DFT results

Task: estimate the r2SCAN result for the Al2NP (11-20) surface (space group P3m1) (d_slab = 5.2 Å).
Answer: ionization energy 5.56 eV

Task: estimate the PBE result for a (10-10) slab of lithium thallium germanide LiTlGe (space group P6_3mc) (d_slab = 11.7 Å).
Answer: work function 3.88 eV

Task: estimate the PET-MAD-S 1.6 (machine-learned potential) result for the zirconium tantalum carbide ZrTa5C6 (space group P-3m1).
Answer: formation energy -0.79 eV/atom

Task: estimate the PBEsol result for the anti-CdI2-type disilver monofluoride (10-10) surface (d_slab = 10.2 Å).
Answer: density of states within about 0.2 eV of the Fermi level 0.104 states/eV per atom

Q: What does PBEsol give for Ru2PSb (space group Pmn2_1)?
A: The density of states within about 0.4 eV of the Fermi level is 0.591 states/eV per atom.

Task: estimate the PBE result for MgGeO3 (magnesium metagermanate) (space group C2/m).
Answer: lowest optical phonon at the zone centre (negative if imaginary) 115.2 cm⁻¹

Q: What does PBE give for Ti4TaNbMoAl9 (space group Pmmm) (remark: doubtful: it includes the strain energy of another functional's geometry)?
A: The formation energy is -0.32 eV/atom.

Task: estimate the PBE+SOC result for Ge3C5 (space group P-43m).
Answer: hole mass (harmonic mean over directions) 0.510 m_e